Calculated properties

formula  system  method  remark  binding energy (positive if bound) relative to interstitial F 0.2 Å into the monolayer MoS2 (Fermi level at the VBM of monolayer MoS2) [eV]  binding energy (positive if bound) relative to interstitial F 0.2 Å into the monolayer MoS2 (Fermi level at mid-gap of monolayer MoS2) [eV]
V_S+F near the h-BN/1L-MoS2 interface  1.5 Å from interface 1 in monolayer MoS2  HSE06+D3(BJ)  one site in one model; the defect moves or rebonds away from this site; includes a wider rearrangement of the stack; not checked against measurements  3.54  2.98